Simulation summary

1. FeMo2O4 (I41/amd): HSE06 hybrid DFT average altermagnetic spin splitting (HSE06) 0.058 eV